Calculated properties

compound & space group & case & method & remark & result \\
\hline
amorphous mixed oxide of indium, gallium and zinc in the atomic proportions 3:2:1 & - & O atom (bonded to 1 In, 1 Ga and 1 Zn; 2.43 Å from the defect) at an O vacancy holding one H (charge -1; as H on metal; the missing O was bonded to 2 In, 1 Ga and 1 Zn; nearest metals Zn at 1.8 Å, Ga at 2.0 Å, In at 2.2 Å, In at 2.6 Å and In at 3.3 Å) & HSE06 on r²SCAN geometries & such values missed their lab check; a learned potential made the glass; it may ionize in a larger cell; metals trap two of the electrons, and in HSE06 such forms are almost never as stable as charge +1; includes a lasting rearrangement of the glass & quadrupole coupling C_Q of ¹⁷O 3.77 MHz \\
fluorinated β-Ga$_{2}$O$_{3}$(010) with 2.9 terminal and 8.7 bridging F per nm² & - & Hf atom (in Cl3Hf; bonded to 3 Cl, and to 3 F of the surface) of reacted HfCl4 (split into Cl3Hf (on F and Ga) and Cl (on Ga)), at a coverage of 0.73/nm² & r²SCAN ΔSCF on r²SCAN+rVV10 geometries & not checked against measurements; the surface is metastable, as it has a lower form; other products may be lower; less sure for a transition metal in a compound & core-level Hf 4f7/2 binding-energy shift (relative to Hf bonded to 4 Cl in gaseous HfCl4) -0.02 eV; initial-state part of the Hf 4f7/2 shift (relative to Hf bonded to 4 Cl in gaseous HfCl4) 0.76 eV; final-state (screening) part of the Hf 4f7/2 shift (relative to Hf bonded to 4 Cl in gaseous HfCl4) -0.78 eV \\
polar o-phase (Pca21) Hf$_{0.5}$Zr$_{0.5}$O$_{2}$ (101) film with 8 layers of metal ions and vacuum on both sides & - & c is the polar axis, cation planes alternate between Hf and Zr, top and bottom surfaces each carry 3 excess O as peroxide per cell (37 Å²) & r²SCAN+rVV10 & not checked against measurements; the k-mesh can miss a band edge & electron affinity (from the bulk band edge, polarization's positive face) 2.69 eV; electron affinity (from the bulk band edge, polarization's negative face) 4.60 eV \\
gaseous CoOF2 & - & name: difluorooxocobalt & G0W0@ωB97X-D3(BJ)//ωB97X-D3(BJ) & not checked against measurements & binding energy of occupied level 7 (counted from the highest, with levels of like energy grouped) 14.2 eV; binding energy of occupied level 8 (counted from the highest, with levels of like energy grouped) 14.5 eV; binding energy of occupied level 9 (counted from the highest, with levels of like energy grouped) 14.9 eV; binding energy of occupied level 10 (counted from the highest, with levels of like energy grouped) 15.3 eV; binding energy of occupied level 11 (counted from the highest, with levels of like energy grouped) 15.7 eV; binding energy of occupied level 12 (counted from the highest, with levels of like energy grouped) 16.0 eV \\
hafnium(IV) silicate & I4$_{1}$/amd, #141 & ($\mathrm{P_{Si}}$ + $\mathrm{Vac_{Hf}}$) complex, charge 0, spin 1/2, about C1 symmetry, nucleus: O with 1 Si at 1.63 Å and 2 Hf at 2.10 to 2.33 Å, 2.76 Å from the atom with the most spin & HSE06 & this charge is never the stable one & isotropic ¹⁷O hyperfine coupling a -6.23 MHz; axial ¹⁷O hyperfine coupling b (A∥ = a + 2b) -5.52 MHz; net spin on the atom (in its Voronoi cell) 0.029 electrons; net s spin on the atom (in its PAW sphere) 0.001 electrons; net p spin on the atom (in its PAW sphere) 0.026 electrons \\
wurtzite aluminium nitride & - & ($\mathrm{Hf_{Al}}$ + $\mathrm{Vac_{N}}$) complex, charge -1, spin 1/2, about C1 symmetry, nucleus: Al with 4 N at 1.87 to 1.90 Å, 5.28 Å from the atom with the most spin & r²SCAN on HSE06 geometries & the isotropic part lacks core polarization & isotropic ²⁷Al hyperfine coupling a 29.3 MHz; axial ²⁷Al hyperfine coupling b (A∥ = a + 2b) 2.05 MHz \\
wurtzite GaN & P63mc & interstitial Pt, charge +3, spin 1/2, about C1 symmetry, nucleus: Ga with 4 N at 1.89 to 1.99 Å and 1 Ga at 2.73 Å, 3.94 Å from the atom with the most spin & DD-PBE0 on HSE06 geometries & this charge is never the stable one & net spin on the atom (in its Voronoi cell) 0.013 electrons \\
AlAs$_{8}$Ga$_{7}$ & F$\bar{4}$3m, #216 & $\mathrm{W_{Ga}}$ defect, atomically ordered alloy, substitution at the 4a Wyckoff site, 4 neighbouring As atoms, average site–As distance 2.46 Å & r²SCAN with HSE06 band edges & - & zero phonon line (hole capture at charge 0) 0.95 eV; relaxation energy (hole capture at charge 0) 0.05 eV; emission width at 300 K (hole capture at charge 0) 0.12 eV \\
the reaction SiH4* + F* → SiH3* + HF* on Si-terminated TaSi2(10-12) precovered with 15.7 F per nm² & - & 1.53 nm² cell & RPBE//rev-vdW-DF2 & not checked against measurements; the surface itself rearranges; the layer rearranges into a lower form than its reference; an adsorbed state may be short-lived; it may split as it lands; the layer rearranges into a higher form than its reference, and a lower one may exist; the layer has a lower arrangement that the search missed; the search may have missed a lower arrangement of the layer; may include a further rebuilding of the surface & reaction energy (each species adsorbed separately) 1.55 eV \\
amorphous InGaZnO4 of low density (5.53 g/cm³) & - & Ga atom (neighbours O at 1.82, 1.84, 1.85 and 1.85 Å; nearest metal In at 3.03 Å; 4.74 Å from the defect) at an O vacancy with one H 2.3 Å away (charge 0; as H on metal; the missing O was bonded to 1 Ga and 2 Zn; the metals nearest to the vacant site are Ga at 1.6 Å, Zn at 2.0 Å, Zn at 2.7 Å, Ga at 3.0 Å and Ga at 3.7 Å) & LAK on r²SCAN geometries & not checked against measurements; a learned potential made the glass; the structure isn't a minimum in HSE06; it may ionize in a larger cell; the isotropic part lacks core polarization; this form is never the stable one in HSE06 & isotropic ⁶⁹Ga hyperfine coupling 50.1 MHz; principal ⁶⁹Ga hyperfine value (smallest in size) 48.1 MHz; principal ⁶⁹Ga hyperfine value (middle in size) 48.2 MHz; principal ⁶⁹Ga hyperfine value (largest in size) 54.1 MHz \\
Si(111) with a monolayer of H (one on each outermost Si atom) & - & etch step (*Si)3Si(OH) + H2O2(g) → (*Si)2Si(OH)2 + *Si(OH) (H2O2 breaking the Si-Si back bond), 1.15 nm² supercell & RPBE//r²SCAN+rVV10 & not checked against measurements & reaction energy (from the separated reactants to the product) -2.54 eV \\
hexagonal germanium(IV) oxide & - & ($\mathrm{N_{O}}$ + $\mathrm{Y_{Ge}}$) complex, charge +1, spin 1/2, about C1 symmetry, nucleus: O with 2 Ge at 1.79 to 1.81 Å and 1 Y at 2.81 Å, 2.85 Å from the atom with the most spin & r²SCAN on HSE06 geometries & a lower, rearranged state exists; in a test radical the isotropic part was over 25% off the all-electron value & isotropic ¹⁷O hyperfine coupling a 4.14 MHz; axial ¹⁷O hyperfine coupling b (A∥ = a + 2b) -0.69 MHz \\
Mn diffusion along the Σ11 (113)[1$\bar{1}$0] symmetric tilt grain boundary in fcc Ir & - & - & PBEsol & the same calculation in r2SCAN missed its lab check & segregation energy from its most stable site in bulk Ir (negative if bound) -0.05 eV \\
monoclinic HfO2 & P21/c & La on Hf's site next to interstitial Cu, charge -1, spin 1/2, about C1 symmetry, nucleus: Cu with 3 O at 1.94 to 2.23 Å and 4 Hf at 2.59 to 2.77 Å, part of the defect and with the most spin & HSE06 & transition-metal guests' couplings missed their lab check; this charge is never the stable one; the orbital term is left out, and may be large & axial ⁶³Cu hyperfine coupling b (A∥ = a + 2b) 40.3 MHz \\
amorphous In-Zn oxide (In:Zn = 2:1) & - & O atom (bonded to 2 In and 2 Zn at 1.96 to 2.33 Å), defect-free, quenched sample 4 & HSE06 on r²SCAN geometries & such values missed their lab check; a learned potential made the glass; the sign means little, as η is near 1 & quadrupole coupling C_Q of ¹⁷O 1.67 MHz \\
bixbyite In2O3 & Ia-3 & Si on O's site, charge +4, Si relaxed off the site, like an interstitial beside a vacancy, no free-carrier scattering, 1e20 defects/cm³ & r²SCAN + T-matrix and Boltzmann transport & this method missed its lab check on dopants that give free carriers; the defect's scattering is probably a little low & mean phonon-defect scattering rate from the force-constant change alone (0.5 THz) 1.4 ns⁻¹; mean phonon-defect scattering rate from the force-constant change alone (1 THz) 35 ns⁻¹; mean phonon-defect scattering rate from the force-constant change alone (1.5 THz) 300 ns⁻¹; mean phonon-defect scattering rate from the force-constant change alone (2 THz) 270 ns⁻¹; mean phonon-defect scattering rate from the force-constant change alone (3 THz) 210 ns⁻¹; mean phonon-defect scattering rate from the force-constant change alone (4 THz) 180 ns⁻¹ \\
h-boron nitride & - & ($\mathrm{Mg_{B}}$ + $\mathrm{O_{N}}$) complex, at the measured lattice, charge 0, atom: B with 1 O at 1.41 Å and 2 N at 1.43 to 1.44 Å, 1.4 Å from the defect & r²SCAN ΔSCF & such values missed their lab check, which had only other elements & core-level B 1s binding-energy shift (relative to the perfect crystal) 1.06 eV; initial-state part of the B 1s shift (relative to the perfect crystal) 0.94 eV; final-state (screening) part of the B 1s shift (relative to the perfect crystal) 0.12 eV \\
amorphous In-Ga-Zn oxide (In:Ga:Zn = 1:2:1) & - & O atom (bonded to 2 Ga and 1 Zn; 2.67 Å from the defect) at an O vacancy (charge +2; the missing O was bonded to 2 Ga and 1 Zn; nearest metals Ga at 2.5 Å, Zn at 2.7 Å, Ga at 2.7 Å, Ga at 2.9 Å and Ga at 3.1 Å) & r2SCAN & such values missed their lab check; a learned potential made the glass & quadrupole coupling C_Q of ¹⁷O 5.80 MHz; field-gradient asymmetry η 0.30 \\
amorphous In-Ga-Zn oxide (In:Ga:Zn = 1:3:6) & - & O atom (of those within 4 Å) whose 1s level changes most at an O vacancy (charge +2) & r²SCAN with a full core hole & such values missed their lab check; a learned potential made the glass; some sites aren't minima in HSE06; most sites include a lasting rearrangement of the glass & centroid of the O K-edge absorption (over 528 to 548 eV, with 1 eV broadening, calibrated to ZnO's measured peak, mean over 37 sites) 538.57 eV; centroid of the O K-edge absorption (over 528 to 548 eV, with 1 eV broadening, calibrated to ZnO's measured peak, lowest of 37 sites) 538.13 eV; centroid of the O K-edge absorption (over 528 to 548 eV, with 1 eV broadening, calibrated to ZnO's measured peak, highest of 37 sites) 539.08 eV; scatter (1σ) of the centroid of the O K-edge absorption (over 37 sites) 0.23 eV; centroid of the O K-edge absorption (over 528 to 548 eV, with 1 eV broadening, calibrated to ZnO's measured peak, mean over the 4 sites where it's bonded to 2 Ga and 1 Zn) 538.77 eV; centroid of the O K-edge absorption (over 528 to 548 eV, with 1 eV broadening, calibrated to ZnO's measured peak, mean over the 3 sites where it's bonded to 2 Ga and 2 Zn) 538.30 eV \\
reaction Ni(cyclo[CCHCHCHCH])(Cp)* → Ni(Cp)* + cyclo[CCHCHCHCH]* on Al-terminated Ni2Al3(10-11) & - & - & rev-vdW-DF2 & this method missed its lab check; the barrier may be too low, as DFT didn't follow the whole path & activation barrier from the adsorbed reactant 0.31 eV \\
non-crystalline In-Zn oxide of metal composition In:Zn = 1:3 & - & O atom (bonded to 1 In and 3 Zn; 3.45 Å from the defect) at an O vacancy with one H 3.9 Å away (charge -1; as H on metal; the missing O was bonded to 1 In and 3 Zn; the metals nearest to the vacant site are Zn at 1.5 Å, Zn at 1.7 Å, Zn at 1.8 Å, Zn at 2.6 Å and Zn at 2.9 Å) & r2SCAN & such values missed their lab check; a learned potential made the glass; metals trap two of the electrons, and in HSE06 such forms are almost never as stable as charge +1 & quadrupole coupling C_Q of ¹⁷O -3.54 MHz; field-gradient asymmetry η 0.32 \\
monoclinic zirconium(IV) oxide & P2$_{1}$/c, #14 & ($\mathrm{F_{O}}$ + $\mathrm{Nb_{Zr}}$) complex, charge +1, spin 1/2, on the O site with 3 Zr at a mean 2.09 Å, about C1 symmetry, nucleus: Zr with 7 O at 2.05 to 2.31 Å, 3.5 Å from the atom with the most spin & PBEsol on HSE06 geometries & - & net spin on the atom (in its Voronoi cell) 0.008 electrons \\
polar orthorhombic (Pca21) HfO2 with Y on 6.25% of the cation sites and compensating vacancies on 1.56% of the O sites & - & (111) film at +1% biaxial strain, one quasi-random Hf30Y2O63 cell & r²SCAN+rVV10 & - & mean polar displacement of the anions from their fluorite sites 0.262 Å \\
a shorted capacitor of wurtzite Al0.86Sc0.14N (0001) between Ta-ended TaN(111) electrodes & - & 8 cation planes thick, ordered alloy with zigzag chains of the rarer cation, rock-salt TaN strained to fit the film, abrupt single-domain model, at the interface that the polarization points toward & r²SCAN+rVV10 & not checked against measurements; an electrode reconstructed & areal density of contacts from the film's Al to the electrode's N 1.6 per nm²; shortest length of contacts from the film's Al to the electrode's N 1.89 Å; mean length of contacts from the film's Al to the electrode's N 1.89 Å; areal density of contacts from the film's N to the electrode's Ta 1.6 per nm²; shortest length of contacts from the film's N to the electrode's Ta 2.47 Å; mean length of contacts from the film's N to the electrode's Ta 2.47 Å \\